DFT results

[OFR2] NiSi2Y2Zn (space group Pmm2, no. 25): density of electronic states g(E) within roughly 0.2 eV on either side of the Fermi level = 0.561 states/eV per atom
[DFT-r2SCAN] Cs2Ge2O3 (space group R-3m, no. 166): atomic volume = 23.8 A^3/atom